AuAsS (space group Cm) was studied in HSE06+D3(BJ) (remark: doubtful), where its density of states within about 0.2 eV of the Fermi level equals 0.302 states/eV per atom.

Within WC, ordered V₃Al₀.₅Ga₀.₅ (space group Pm3̄) (lattice fixed to that of V₆AlSn) is found to have a density of states within about 0.2 eV of the Fermi level of 1.659 states/eV per atom, a spin polarisation near the Fermi level of -11.02 % and a largest spin moment on one atom of 0.442 μB.

Within LDA, Ca₂SiAl (space group Cmcm) is found to have a density of states within about 0.2 eV of the Fermi level of 0.517 states/eV per atom.

Within BEEF-vdW, RuAg₃ (space group P6̄m2) (lattice fixed to that of RuRh₃) is found to have a density of states within about 0.2 eV of the Fermi level of 0.668 states/eV per atom, a mean Fermi velocity of 4.807 10⁵ m/s and a spin polarisation near the Fermi level of 6.20 %.